Computed values

BeMgO2 (P3m1), (11-20) surface, 7.6 Å film
functional: PBE
electron affinity χ: 1.93 eV

ordered Ga₀.₅Al₁.₅O₃(112̄0) slab (R3̄), 9.7 Å thick film
functional: PBE0@PBE
electron affinity χ: 3.45 eV